Computed values

compound; space group; method; density of states at the Fermi energy [per eV per atom]
AuIn₆Ge₂; P6̄2m; DFT-r2SCAN; 0.38
Sc₃Cu₂Cd; P4/mmm; DFT-r2SCAN; 0.64
NbIr; P2₁/m; DFT-r2SCAN; 0.60
LaMgNi2Zn2; P-3m1; DFT-r2SCAN; 0.41
Pd₃Zn₃Al; R3̄m; DFT-r2SCAN; 0.27
Sr2MnCrO6; P4/mmm; r2SCAN+U; 0.26
Sr4AuBi2; R-3m; r2SCAN+rVV10; 0.49
ThIr; Cmcm; DFT-r2SCAN; 0.59
Ca₂Ir₄CuGe₃; P4̄m2; DFT-r2SCAN; 0.34
MgTiNi₁₄; P4/mmm; DFT-r2SCAN; 1.01
CrMn₂B₄; Immm; DFT-r2SCAN; 0.37
TiNbMo; Fmm2; DFT-r2SCAN; 1.19